Calculated properties

Within harmonic transition-state theory on rev-vdW-DF2, the reaction Ru(chd)(CO)3* + O* → Ru(cyclo[CH2CHCHCHCHCH])(CO)3* + OH* on Ru(10-11) (chd: 1,3-cyclohexadiene) (remark: this method missed its lab check on barriers; an adsorbate's ring lies on the surface, and has nearly left its metal; a lower path, on which other bonds change too, may exist) is found to have a log10 of the backward rate constant in site⁻¹ s⁻¹ at 300 °C and unit coverages of -2.3.
Within harmonic transition-state theory on rev-vdW-DF2, the reaction RhCl(PF3)2* → RhCl(PF3)* + PF3* on Rh(100) (remark: this method missed its lab check on barriers; it probably has a faster way to split) is found to have a log10 of the backward rate constant in site⁻¹ s⁻¹ at 300 °C and unit coverages of 9.7 and a log10 of the probability of reaction per surface impingement from the gas at 300 °C of 0.0.